Calculated properties

* InGaZnO4 with an amorphous structure, Ga atom (neighbours O at 1.84, 1.85 and 1.87 Å; H at 1.59 Å; nearest metal Zn at 2.69 Å; 1.59 Å from the defect) at an O vacancy holding two H (charge 0; as two H on metals; the missing O was bonded to 1 In, 1 Ga and 1 Zn; nearest metals Ga at 1.9 Å, Zn at 2.3 Å, In at 2.5 Å, Ga at 2.8 Å and Ga at 3.1 Å): DFT-r2SCAN (remark: such values missed their lab check; a learned potential made the glass; includes a lasting rearrangement of the glass) gallium-71 quadrupolar coupling C_Q -14.2 MHz, ηQ 0.72